Simulation summary

Task: estimate the r²SCAN+rVV10 result for the reaction Ta-N-H* + AlMe3 → Ta-N-AlMe2* + CH4 (next cycle's ligand exchange; following N-H* + TaCl5 → N-TaCl4* + HCl and then N-TaCl4* + NH3 → N-TaCl3(NH2)* + HCl and then N-TaCl3(NH2)* + NH3 → N-TaCl2(NH2)2* + HCl and then N-TaCl2(NH2)2* + NH3 → N-TaCl(NH2)3* + HCl and then N-TaCl(NH2)3* + NH3 → N-Ta(NH2)4* + HCl; the grafted Ta is bonded to one NH of the surface) on (0001) surface of β-Si3N4 covered with NH2 (6.0 nm⁻²) and NH (6.0 nm⁻²) (1.50 nm² supercell).
Answer: post-reaction bond distance R(Al-N) of the newly formed bond 1.87 Å